Substitutional Au on the Ir site at the 1/2⟨110⟩ edge dislocation in iridium [Fm-3m, #225] (Burgers vector 1/2⟨110⟩, line along ⟨112⟩, glide plane (111), one defect per 9.4 Å of line) was studied in RPBE on PBEsol geometries (remark: the same calculation in r2SCAN missed its lab check in other metals), where its segregation energy to the dislocation, sign chosen so that positive means attraction equals 0.89 eV.

N in place of O at the 180° domain wall on (100) in polar orthorhombic (Pca21) ZrO2 (with the tetragonal pattern reversed and the polar layers in register, charge -1, defect at (0.25, 0.25, 0.25) of the non-polar parent's cell, 4-fold O site, one defect per 51 Å² of wall) was studied in PBEsol on r²SCAN+rVV10 geometries (remark: not checked against measurements; uncorrected for its images' field, which can attract the wall), where its domain-wall binding energy of the defect (positive = bound) equals -0.007 eV and its energy difference between the two domains (absolute value) equals 0.002 eV.